DFT results

r2SCAN predicts that Mg₂CuAuAs₂ (Pm) has a second-order elastic constant C11 of 132 GPa, a second-order elastic constant C12 of 68.1 GPa, a second-order elastic constant C13 of 56.3 GPa, a second-order elastic constant C22 of 130 GPa, a second-order elastic constant C23 of 56.1 GPa and a second-order elastic constant C33 of 148 GPa. r2SCAN gives Al₂GeO₄(OH)₂ (C2/c) a second-order elastic constant C44 of 85.8 GPa, a second-order elastic constant C55 of 59.5 GPa, a second-order elastic constant C66 of 100 GPa, a second-order elastic constant C15 of 10.4 GPa, a second-order elastic constant C25 of -28.6 GPa and a second-order elastic constant C35 of -7.4 GPa.